Computed values

Cs2PaSe6U [Fm-3m, no. 225]
functional: r2SCAN+rVV10
electron occupation of the 5p subshell per cesium atom: 6.0
occupied Cs 5p band center relative to the valence band maximum: -7.84 eV
electron occupation of the 6d subshell per protactinium atom: 2.8
electron occupation of the 5f subshell per protactinium atom: 1.7
occupied Pa 5f band center relative to the valence band maximum: -1.57 eV
electron occupation of the 6d subshell per uranium atom: 2.7

full-Heusler BiLi2Tl
functional: HSE06
computed Eg: 0.00 eV

Ba2Cu2F7 [P-1, no. 2]
functional: r2SCAN
Pugh ratio (K/G): 2.91
speed of sound (longitudinal): 3.53 km s⁻¹
transverse sound velocity: 1.71 km s⁻¹
average sound velocity: 1.92 km s⁻¹
TD: 223 K
minimum phonon thermal conductivity: 0.58 W m⁻¹ K⁻¹

BCa3I3N2 [R32, no. 155]
functional: r2SCAN+rVV10 shifted to the HSE06 gap
direct-transition absorption onset at α = 1 × 10⁴ cm⁻¹: 4.85 eV
computed absorption onset energy minus bandgap: 0.18 eV
direct-transition absorption onset at α = 10 × 10⁴ cm⁻¹: 5.11 eV
linear absorption coefficient (direct transitions, 589 nm): 0.00 per μm
ideal solar cell efficiency for a 0.5 μm thick absorber with direct absorption only: 0.0 %

Ni2Rh5Y2Zn [P4/mbm, no. 127]
functional: r2SCAN
small-sphere absorption in water over the 400–700 nm range: 17 μm²/μm³
small-sphere absorption in water over the 700–1350 nm range: 3.4 μm²/μm³

AgAl14Zn [Amm2, no. 38]
functional: r2SCAN
computed Eg: 0.00 eV

CaNiY [Cmcm, no. 63]
functional: r2SCAN
Vzz at the Ni nucleus: 4.22 ×10²¹ V/m²
EFG asymmetry parameter η at the Ni site: 0.31
magnitude of e²qQ/h at the Ni site: 16.5 MHz
highest-frequency Ni NQR line: 8.40 MHz

Ca3Mg4Rh4 [Immm, no. 71]
functional: r2SCAN
small-sphere absorption in water over the 400–700 nm range: 18 μm²/μm³
small-sphere absorption in water over the 700–1350 nm range: 5.5 μm²/μm³

Au4Ca3In4 [Immm, no. 71]
functional: r2SCAN
mean Bader effective charge QB of Ca: 1.44 e
mean Bader effective charge QB of Au: -1.32 e
mean Bader effective charge QB of In: 0.24 e

C7H5NO5 [P-1, no. 2]
functional: r2SCAN+SOC
r2SCAN band gap with spin-orbit coupling: 2.67 eV

Ag6AuZn2 [C2/m, no. 12]
functional: r2SCAN
D(EF): 0.26 per eV per atom

Br6HgIn2Pa [C2, no. 5]
functional: r2SCAN+rVV10
heat of formation: -1.12 eV per atom